Computed values

| Formula | Case | Method | Shortest bonded Sn–F distance [Å] | Longest Sn–F bond length [Å] | Minimum tin–oxygen bond length to an OH ligand [Å] | max. tin–hydroxide bond length r(Sn–OH) [Å] |
|---|---|---|---|---|---|---|
| SnF3(OH)3²⁻ (aq) | octahedral, S = 0 | B3LYP-D4/C-PCM with no outer waters | 2.049 | 2.057 | 2.048 | 2.057 |